Q: What does hybrid DFT (HSE06) give for a defect pair of a Zr-for-Hf substitution and a W-for-Hf substitution in monoclinic hafnium dioxide (P2_1/c, monoclinic) (charge +1, spin 1/2, about C1 symmetry, nucleus: W with 7 O at 1.91 to 2.21 Å, part of the defect and with the most spin) (remark: transition-metal guests' couplings missed their lab check; the orbital term is left out, and may be large; the isotropic part lacks core polarization; in a test radical the isotropic part was over 25% off the all-electron value)?
A: The anisotropic ¹⁸³W hyperfine coupling constant b (A∥ = a + 2b) is 37.7 MHz.

Q: What does r2SCAN+rVV10 give for the band of the O-H stretch of hydrogen-bonded OH bonded to Si (the higher in wavenumber of 2 such; one mode per cell) at the reacting site after the step O-H* + Mo(NMe2)4 → O-Mo(NMe2)3* + HNMe2 on hydroxylated α-cristobalite SiO2(101) (single silanols, 4.9 OH/nm²) (simulation cell of 1.6 nm²) (remark: not checked against measurements; the product may have lower forms)?
A: The surface-normal component of the infrared intensity per cell is 14 km/mol.